- W5Ag3 (Immm), (010) face, film 11.3 angstroms in thickness: r2SCAN WF 4.96 eV
- Mg4PdBi, (001)-oriented film, ca. 10 Å thick, in the ordered crystal's own setting, outermost Mg sites occupied by Zn: PBEsol WF 3.92 eV
- Zr3Fe2Cu, (110)-oriented film, ca. 9 Å thick, outermost copper exchanged for gold: PBEsol WF 4.10 eV
- ZrRuRhGa (F-43m), (110) face, film 8.8 angstroms in thickness: PBEsol WF 4.25 eV
- BaAuSn, (100) film, about 10 Å thick (on the ordered crystal's own axes): WC WF 3.07 eV
- TiIrP (P-62m), (10-10) face, film 5.4 angstroms in thickness: vdW-DF2 WF 4.56 eV
- W2IrPt (P4/mmm), (110) face, film 7.7 angstroms in thickness: HSE06 WF 4.71 eV
- BaCuMnSe3 (Cmcm), (110) face, film 7.6 angstroms in thickness: r²SCAN+rVV10 WF 4.31 eV
- Ba2PtPd (P21/m), (100) face, film 5.7 angstroms in thickness: TM WF 1.90 eV
- PtNi3Al6 (P3m1), (11-20) surface, 8.1 Å film: HISS WF 4.81 eV
- NiAs-type palladium monotelluride, (11-20) face, film 10.4 angstroms in thickness: vdW-DF3-opt1 WF 4.88 eV
- YCu4 (I4/mmm), (001) face, film 6.7 angstroms in thickness: HSE06 WF 3.38 eV
- LaRuSn (C2/m), (001) face, film 14.9 angstroms in thickness: PBEsol WF 2.91 eV
- nickel monotelluride (R3m), (11-20) face, film 20.7 angstroms in thickness: PBEsol WF 4.64 eV
- MgTiAu4 (Cmmm), (010) face, film 8.6 angstroms in thickness: MS-PBEl WF 4.91 eV
- TiCoNiZn (F-43m), (110) face, film 6.1 angstroms in thickness: HSE06 WF 4.50 eV
- Ba3Al2Sn2, (100) film, about 11 Å thick, with In for the outermost Al: PBEsol WF 3.35 eV
- NbNi2 (Cmcm), (100) face, film 7.8 angstroms in thickness: HSEsol WF 5.47 eV
- Mg3VRh4 (R-3m), (10-10) face, film 5.0 angstroms in thickness: r2SCAN WF 3.92 eV
- W2RuNi, (100)-oriented film, thickness ≈ 8 Å, indexed as {110} in the underlying tetragonal cell: vdW-DF3-opt2 WF 4.84 eV
- Ti3Ir2NiInAl2 (Amm2), (010) face, film 6.2 angstroms in thickness: TASK WF 4.01 eV
- V2Ir3Al (P4/mmm), (110) face, film 7.9 angstroms in thickness: PBEsol WF 4.90 eV
- Rh4NiSi2 (R-3m), (10-11) face, film 10.3 angstroms in thickness: vdW-DF-C09 WF 4.43 eV
- WPt4Cu3 (I4/mmm), (100) face, film 3.9 angstroms in thickness: LDA WF 5.26 eV
- MgY2Sc, (110)-oriented film, ~7 Å thick: LDA WF 3.30 eV
- Ag3Zn3In (P63/m), (0001) face, film 9.3 angstroms in thickness: HSE12s WF 4.38 eV
- V4W5 (C2/m), (010) face, film 8.6 angstroms in thickness: r²SCAN+SOC WF 4.84 eV
- Ti4SnN2O (P-6m2), (11-20) face, film 4.6 angstroms in thickness: HSE06 WF 3.17 eV
- RuRh2Ga3 (P-3m1), (10-10) surface, 7.3 Å film: HSE06 WF 4.43 eV
- SrAu2Zn2 (I4/mmm), (100) face, film 6.3 angstroms in thickness: r²SCAN+D3(BJ) WF 3.63 eV
- YSc2Ni3 (P4/mmm), (110) surface, 6.8 Å film: PBEsol WF 3.47 eV
- CaYIr2Ga (Imm2), (100) face, film 10.1 angstroms in thickness: HSEsol WF 3.37 eV